At the DFT-LDA level, ErGa2 (P6/mmm) shows a calculated electronic band gap of 0.00 eV.